Calculated properties

orthorhombic Ru2ThB2 (space group Fddd, no. 70) / DFT-r2SCAN / shear elastic modulus 59 GPa / modulus of elasticity 162 GPa
NbFeAl (space group Amm2) / DFT-r2SCAN / shear elastic modulus 99 GPa / modulus of elasticity 245 GPa
monoclinic Pt7Co3 (space group C2/m, no. 12) / r2SCAN+rVV10 / shear elastic modulus 102 GPa / modulus of elasticity 271 GPa
chalcopyrite ZnSiAs2 (space group I-42d) / r2SCAN+D4 / shear elastic modulus 49 GPa / modulus of elasticity 122 GPa
Na4MgSi2Se6 (space group C2) / DFT-r2SCAN / shear elastic modulus 21 GPa / modulus of elasticity 51 GPa
tetragonal Zr3Se (space group P4_2/n, no. 86) / DFT-r2SCAN / shear elastic modulus 54 GPa / modulus of elasticity 140 GPa
ScSbTe3 (space group R3m) / r2SCAN+rVV10 / shear elastic modulus 21 GPa / modulus of elasticity 53 GPa
β-tantalum oxynitride (space group P2_1/c, no. 14) / DFT-PBEsol / shear elastic modulus 138 GPa / modulus of elasticity 357 GPa
monoclinic Hf3ScS6 (space group C2/m, no. 12) / r2SCAN+rVV10 / shear elastic modulus 56 GPa / modulus of elasticity 139 GPa
monoclinic Au7Pd5 (space group C2/m, no. 12) / r2SCAN+rVV10 / shear elastic modulus 47 GPa / modulus of elasticity 129 GPa
LaCoSb2 (space group P4/nmm) / r2SCAN+rVV10 / shear elastic modulus 39 GPa / modulus of elasticity 100 GPa
orthorhombic AuKCs2Ge4 (space group Pmmn, no. 59) / DFT-r2SCAN / shear elastic modulus 8 GPa / modulus of elasticity 22 GPa